DFT results

PdPt2Si6 (I4/mmm) by r2SCAN meta-GGA → formation energy from the elements -0.32 eV per atom